## FeGa2Se2S2 [C2, #5]
DFT-r2SCAN results
average Bader charge of Fe: 1.03 e
average Bader charge of Ga: 1.19 e
average Bader charge of Se: -0.77 e
average Bader charge of S: -0.94 e